At the r2SCAN+rVV10 level, the band of the antisymmetric Ga-C stretch of CH3 bonded to Ga (2 modes per cell) at the reacting site after the step Hf-O-H* + GaMe3 → Hf-O-GaMe2* + CH4 (earlier: HfCl4 binds at O-H and loses Cl as HCl, then H2O replaces the grafted group's Cl with OH, releasing HCl (three times)) on α-cristobalite SiO<sub>2</sub>(101) with a single-silanol density of 4.9 nm⁻² (1.6 nm² cell) (remark: such values missed their lab check in r2SCAN+rVV10; the product may have lower forms; less sure, as it couples to atoms that were held) shows a min. harmonic freq. in the band of 605 cm^-1 and a highest harmonic normal-mode frequency within the band of 609 cm^-1.